At the GGA-PBEsol level, the (100) surface of Ca2Al3 (Fdd2) (7.6 Å film) shows a surface energy per unit area of 0.90 J/m².
At the AM05 level, MgTl2SiTe3Se (Cm) shows a hole effective mass mh* harmonically averaged over directions of 0.446 mₑ and an alloy formation enthalpy from the I-42m parent compounds MgTl2SiTe4 and MgTl2SiSe4 of 3.987 meV/atom.
At the r2SCAN+D3(BJ) level, a Bi-for-Te substitution (site 2 of 2) in Ga2 In1 Se2 Te1 (No. 156) (1 in every 8 substituted) shows a cell length a of 3.941 angstrom, a lattice constant c of 25.07 angstrom, an average bond length at the dopant site (3 nearest neighbors) of 2.750 angstrom and a ΔV/V (per-atom volumes) of -0.026 %.
According to r²SCAN, Fe1 Mn1 Ni6 (No. 123) has a ΔEf of -0.18 eV/atom.
At the AM05 level, the (100) face of Nb1 Te4 (No. 124) (13.0 Å thin film) shows an electron work function of 4.75 eV.
At the HSE level, the (10-10) surface of Hf3RhCo2Al3 (P-62m) (17.8 Å film) shows an electron work function of 3.98 eV.
According to r²SCAN, the (111) face of In3 Sn1 (No. 221) (8.1 Å thin film) has a calculated VBM–CBM gap of 0.00 eV. Experimentally, bulk In3 Sn1 (I4/mmm) has a band gap of 0 eV (a metal, no gap).
At the r2SCAN+rVV10 level, Ru3 Ti4 W1 (No. 123) shows a N(E) within ~0.4 eV of EF of 0.511 states/eV per atom.
At the r2SCAN+rVV10 level, neutral antisite Ni on the Fe sublattice (next to 3 Co, 4 Fe and 1 Ni) in Co1 Fe6 Ni1 (No. 166) (32-atom simulation cell, with respect to the elemental phases) shows a formation energy of 0.48 eV.
At the r²SCAN level, a neutral missing Y atom (next to 2 As, 1 Ga and 3 Se) in As2 Ga1 Se3 Y6 (No. 12) (36-atom supercell) shows a N(E) within ~0.4 eV of EF of 0.272 states/eV per atom.
At the GGA-PBEsol level, Fe substituting for Ga (next to 4 N) in Ga5AlN4P2 (R3) (1 in 10) shows a substitutional energy of 2.00 eV.
At the HSE level, a P-for-N substitution (6-fold site) in wurtsalt ZnZrN2 (No. 156) (1 in every 18 substituted) shows a calculated largest energy gap near the Fermi level of 2.769 eV and a calculated energy of the lowest unoccupied state relative to the highest occupied state of 2.769 eV.
At the TM level, Sb substituting for Te (site 2 of 2) in LaY2In3Te6 (C2/m) (1 in 18) (remark: doubtful: it includes the strain energy of another functional's geometry) shows a substitutional energy of 1.10 eV.
According to HSE, the (010) surface of Pd5Te (C2/m) (7.9 Å film) has an electron work function of 4.48 eV.
At the GGA-PBEsol level, a Nb-for-Hf substitution in Cu1 Hf1 Pd2 (No. 59) (1 in every 8 substituted) shows a N(E) within ~0.4 eV of EF of 0.421 states/eV per atom.
At the r²SCAN level, NaCl-type SnTe shows a cell length a of 6.370 angstrom. As measured, it has a = 6.33 Å (rock-salt, 300 K).
At the HSE level, a Lu-for-Hf substitution in Bi1 Hf2 Na1 O6 (No. 12) (1 in every 6 substituted) shows a calculated largest energy gap near the Fermi level of 2.891 eV, a calculated energy of the lowest unoccupied state relative to the highest occupied state of 1.153 eV, a total spin magnetic moment of the cell of 1 Bohr magnetons and a max. atomic spin moment ms of 0.302 Bohr magnetons.
According to r2SCAN+D3(BJ)-ATM+SOC, the (111) face of In2 Mg6 N1 (No. 225) (10.2 Å thin film) has an electron work function of 3.84 eV.
At the r²SCAN level, a neutral Ta-on-Nb antisite (site 1 of 3) in TaNb7 (I4/mmm) (32-atom cell) shows an average outward breathing displacement of the defect's nearest neighbours of 0.005 angstrom and a maximum atomic displacement in the host lattice of 0.021 angstrom.
According to MACE-MPA-0 (machine-learned potential), a neutral missing Al atom in Al3 Fe1 Ti2 (No. 194) (36-atom simulation cell, with respect to the elemental phases) has a formation energy of 2.10 eV.
According to GGA-PBEsol, the (100) face of K1 Mn1 Te2 (No. 119) (6.4 Å thin film) has an average nearest-neighbor distance of 2.769 angstrom, a slab thickness d between the centres of the outermost atoms of 4.840 angstrom and a shortest interatomic distance of 2.404 angstrom.
According to HSE12s, the (10-10) face of Cl6 Cr1 Na1 Tl2 (No. 164) (11.9 Å thin film) has an E_vac − E_CBM of 3.40 eV.
According to HSE, the (110) surface of Ni2CuSb (Fm-3m) (6.3 Å film) has a N(E) within ~0.2 eV of EF of 0.315 states/eV per atom.
At the r²SCAN level, Pb2RuBiO6 (P21/c) (remark: not the ground state) shows a net spin moment of 0.30 Bohr magnetons per atom.
According to GGA-PBEsol, a neutral Au interstitial in Au3 Yb5 (No. 140) (32-site supercell, μ_Yb at the Yb-rich limit) has a formation energy of 1.73 eV.
According to PET-MAD-S 1.6 (machine-learned potential), Ge2 Mg2 S2 Se1 Te1 (No. 8) has a volume of 22.2 Å^3/atom.
According to r2SCAN+D3(BJ), an atomically thin sheet of ordered HfS0.5Se1.5 (No. 11) (N = 2 layers) has an ionization potential of 5.99 eV.
According to vdW-DF2, a Ga-for-Cd substitution in C1 Cd1 N2 (No. 166) (25% Ga substitution) has a calculated largest energy gap near the Fermi level of 0.634 eV and a calculated energy of the lowest unoccupied state relative to the highest occupied state of 0.000 eV.
At the HSE03 level, Co2 Ni2 Pt1 (No. 139) (remark: doubtful: the run may have ended in a false, metastable or unconverged electronic or spin state) shows a net spin moment of 1.21 Bohr magnetons per atom.
At the PET-MAD-S 1.6 (machine-learned potential) level, Al2 B2 Ga1 P5 (No. 44) shows a G_VRH of 74.86 GPa, a VRH Young's modulus of 181.3 GPa, a maximum zone-centre vibrational frequency of the computational cell of 685.2 cm-1, a VRH Poisson's ratio of 0.211, a hardness (Vickers, empirical estimate) of 11.30 GPa and a longitudinal sound speed in the polycrystalline material of 8.238 km s⁻¹.
According to r²SCAN, As substituting for S (site 2 of 3) in Mg6S5Se (C2/m) (1 in 20) has a calculated largest energy gap near the Fermi level of 2.033 eV and a calculated energy of the lowest unoccupied state relative to the highest occupied state of 0.263 eV.
At the MACE-MPA-0 (machine-learned potential) level, neutral antisite Bi on the P sublattice in Ba4 Bi1 O1 P1 (No. 107) (35-atom simulation cell, with respect to the elemental phases) shows a formation energy of 0.05 eV.